DFT results

Crystal	System	Functional	Remark	Result
hydroxylated monoclinic ZrO₂(001) with 7.5 bridging OH per nm²	etch step *Zr + *OH + HF(g) + NH3(g) → *Zr-F + H2O(g) + NH3(g) (HF turning OH into H2O, with NH3 as the proton's relay), periodic slab with a lateral area of 1.07 nm²	HSE06-D3(BJ)//r2SCAN+rVV10	not checked against measurements; other bonds change too	rxn energy (sep. reactants → sep. products, best site found) -0.42 eV
the reaction SiCl2* → SiCl* + Cl* on Rh(100)	-	rev-vdW-DF2	not checked against measurements	reaction energy with each species adsorbed separately -1.33 eV